crystal  space group  system  method  result
TiGa2Sn2  Pn-3m  -  DFT-r2SCAN  theoretical density 6.11 g/cm³; decomposition energy ΔE_d (compound minus competing phases) 104 meV per atom; cohesive energy per atom 3.56 eV per atom; N(E_F) 0.31 per eV per atom
triclinic LaAu2InO4  P-1, triclinic  -  DFT-r2SCAN  E_form -1.7 eV per atom
orthorhombic BaHfAl  Pmmm, orthorhombic  -  DFT-r2SCAN  E_form -0.1 eV per atom
LiSrLaAs2  P63mc  -  r2SCAN+rVV10  E_form -1.4 eV per atom
ZrAuTl  F-43m  type: ZrBeSi  derived from the RPA on a second structure type (on r2SCAN's orbitals)  magnitude of the RPA energy difference from the ZrBeSi-type phase 12 meV per atom
BaZnTi2N4  Ama2  -  r2SCAN+rVV10  theoretical density 4.45 g/cm³; decomposition energy ΔE_d (compound minus competing phases) 37 meV per atom; cohesive energy per atom 5.43 eV per atom
ScB  R-3m  -  DFT-r2SCAN  volume 14 A^3/atom
cubic Cs2NaAlF6  Fm-3m, cubic  -  DFT-r2SCAN  shear elastic modulus 18.4 GPa; elastic modulus 48.5 GPa
cubic LiIn4GeBi3  P-43m, cubic  (310)-oriented surface  r2SCAN+rVV10  specific surface energy 0.6 J/m^2
trigonal KBa2Nb2MoO9  P-3m1, trigonal  -  DFT-r2SCAN  E(trial's own order) − E(lowest order found, collinear or not) 22.9 meV per magnetic atom; energy gain of noncollinear order at fixed geometry 13.8 meV per magnetic atom; relative spin angle θ for the closest neighbors that are not collinear 120 deg; noncollinear stabilization energy relative to the most stable collinear configuration 13.8 meV per magnetic atom; noncoplanar energy gain ΔE vs. the lowest collinear or coplanar spin arrangement 0.0 meV per magnetic atom; energy of the FM state above the lowest magnetic order (collinear or noncollinear) 205 meV per magnetic atom
triclinic TiNb2O4  P1, triclinic  -  r2SCAN+U  largest atom-resolved magnetic moment 0.63 μ_B; J_s 0.00 T; modulus of the electron spin polarization P(E_F) 3 %; energy by which FM order is favored over the best competing order -49 meV per magnetic atom
tetragonal Fe2CuAl3  P4/mmm, tetragonal  double counting: fixed, bands: pbesol, kelvin: 600  PBEsol+DMFT at 600 K with a fixed double counting, paramagnetic  band gap of the paramagnetic state from DMFT 0.0 eV; correlation-induced mass enhancement calculated with DMFT 1.47; electronic specific heat coefficient γ per formula unit from dynamical mean-field theory 18.5 mJ/(mol K²); largest long-lived local moment along one axis in paramagnetic DMFT 0.36 μ_B; maximum instantaneous local moment along a single axis (DMFT) 1.64 μ_B